YZrGe (P4/nmm)
functional: HSE06
formation energy: -0.8 eV/atom

Cu2HgSnSe3Te (Cm)
functional: r²SCAN+SOC
formation energy: -0.3 eV/atom